Computed values

1. rock-salt HfN (space group Fm$\bar{3}$m, #225): vdW-DF-cx electronic density of states near the Fermi level (within about 0.4 eV) 0.291 states/eV per atom, max. Γ phonon freq. (computed cell) 512.7 cm⁻¹
2. TaGaSrO$_5$ (space group C2/c, #15): HSE calculated direct gap E$_g$,dir 5.315 eV, direction-averaged hole mass m$_h$ (harmonic mean) 2.501 m₀
3. AgNiHf (space group I4mm, #107): r²SCAN electronic density of states near the Fermi level (within about 0.2 eV) 0.337 states/eV per atom, ⟨v$_F$⟩ 5.331 10⁵ m/s, Drude ħω_p (rms average over x, y and z) 4.211 eV, unscreened plasma energy in the basal plane 4.593 eV, bare c-axis plasma frequency ω$_p$,c 3.319 eV, product of resistivity and electron mean free path, averaged over directions 16.10 10⁻¹⁶ Ω m²
4. AgYSeS (space group Cm, #8): MVS CBM effective mass 0.80 m₀